According to r2SCAN, Ba₂AgTeO₆ [I4/m, #87] has an energy of formation of -1.88 eV/atom.
At the r2SCAN level, BaSrMgP₂ [Cmc2₁, #36] (remark: signs depend on the cell's orientation) shows a second-harmonic coefficient (d31) of -12.5 pm/V, a second-harmonic coefficient (d32) of -7.36 pm/V and a second-harmonic coefficient (d33) of 1.91 pm/V.
According to r2SCAN with spin–orbit coupling, electrons as charge carriers in BaAg₂SiSe₂S₂ [C2, #5] has a highest power factor over relaxation time (with a coefficient of at least 100 microvolt per K, 300 K) of 2.2 ×10¹⁰ W/(m K² s) and a highest power factor over relaxation time (with a coefficient of at least 100 microvolt per K, 600 K) of 8.4 ×10¹⁰ W/(m K² s).
According to r2SCAN+U, AgMgCrF6 [P-31c] has a mean phonon frequency (Ag) of 83 cm-1, a mean phonon frequency (Mg) of 341 cm-1, a mean phonon frequency (Cr) of 338 cm-1 and a mean phonon frequency (F) of 309 cm-1.
At the r2SCAN+rVV10 level, Ga₂TeS₂ [Cc, #9] shows an isochoric specific heat at 298 K of 0.345 J/(g K).
At the r2SCAN+U and HSE06 level, Cs₂VO(P₂O₇) [Pnma, #62] shows a strongest infrared line of 1209 cm-1, a strongest infrared line's intensity of 1236 km/mol, a total infrared intensity of 8614 km/mol and a highest polar longitudinal frequency of 1259 cm-1.
At the HSE06 with spin–orbit coupling level, holes in the valence band of CsHSeO₄ [P2₁/c, #14] (remark: The holes are so heavy that they may hop rather than move in bands, which the calculation assumes) shows a Seebeck coefficient at 900 K (doping 1e+18 per cm³) of 851 μV/K, a Seebeck coefficient at 900 K (doping 1e+19 per cm³) of 652 μV/K, a Seebeck coefficient at 900 K (doping 1e+20 per cm³) of 454 μV/K and a Seebeck coefficient at 900 K (doping 1e+21 per cm³) of 254 μV/K.
According to HSE06, BaLaNiNbO6 [P1] has an electronic permittivity of 4.68, a refractive index of 2.16, a birefringence of 0.035, a reflectance below the gap of 0.135 and an electronic polarisability of 17.2 Å³ per formula unit.
At the HSE06 with spin–orbit coupling level, Ba₅Cd₂Sb₄O₂ [C2/m, #12] shows a undoped conductivity over relaxation time (best conducting, 300 K) of 0.0037 ×10¹⁸ per Ω m s, a undoped conductivity over relaxation time (best conducting, 600 K) of 0.40 ×10¹⁸ per Ω m s, a undoped conductivity over relaxation time (best conducting, 900 K) of 2.3 ×10¹⁸ per Ω m s, a undoped conductivity over relaxation time (second, 300 K) of 0.00049 ×10¹⁸ per Ω m s, a undoped conductivity over relaxation time (second, 600 K) of 0.049 ×10¹⁸ per Ω m s and a undoped conductivity over relaxation time (second, 900 K) of 0.32 ×10¹⁸ per Ω m s.
According to r2SCAN, BiScF₆ [R3̄, #148] has a vibrational free energy (50 K) of 41 meV/atom, a vibrational free energy (100 K) of 37 meV/atom, a vibrational free energy (200 K) of 18 meV/atom, a vibrational free energy (298 K) of -11 meV/atom, a vibrational free energy (600 K) of -138 meV/atom and a vibrational free energy (1000 K) of -365 meV/atom.
According to r2SCAN with spin–orbit coupling, holes in K3BAs2 [C2/c] has a Seebeck coefficient at 900 K (doping 1e+18 per cm³) of 711 μV/K, a Seebeck coefficient at 900 K (doping 1e+19 per cm³) of 513 μV/K, a Seebeck coefficient at 900 K (doping 1e+20 per cm³) of 319 μV/K and a Seebeck coefficient at 900 K (doping 1e+21 per cm³) of 147 μV/K.
At the r2SCAN level, Cu2GaAlS4 [I-42m] shows a vibrational free energy (50 K) of 43 meV/atom, a vibrational free energy (100 K) of 40 meV/atom, a vibrational free energy (200 K) of 25 meV/atom, a vibrational free energy (298 K) of 1 meV/atom, a vibrational free energy (600 K) of -114 meV/atom and a vibrational free energy (1000 K) of -324 meV/atom.